compound, system, functional, remark, result
β-Si3N4(0001) with 6.0 NH2 and 6.0 NH per nm², "etch step (*N)SiF3 + NH3(g) → *NH + SiF3(NH2)(g) (NH3 breaking the last Si-N back bond; once the site has reacted with 2 HF), 1.50 nm² cell", r²SCAN+rVV10, -, bond length of the newly formed N–H bond in the product state 1.02 Å
elementary step CH3NH2* → CH2NH2* + H* at the Al/Sc-terminated (111) surface of Al3Sc, -, RPBE//rev-vdW-DF2, not checked against measurements, reaction energy for separately adsorbed reactants and products 0.39 eV